crystal	case	functional	smallest Ta–O_carboxyl WBI	largest Wiberg bond index between Ta and a carboxyl O of the ligand	Wiberg bond index (WBI) of the Ta–oxo bond	lowest Ta–hydroxide bond order (Wiberg)	highest Wiberg bond index (WBI) between Ta and a hydroxide ligand
[TaO(C<sub>3</sub>H<sub>2</sub>O<sub>4</sub>)(OH)<sub>3</sub>]2− in water	distorted octahedral, singlet, ligand bound by 2 carboxyl O; ligand, in any protonation state: malonate	ωB97M-V/SMD//B3LYP-D4 with no outer waters	0.30	0.44	1.64	0.68	0.77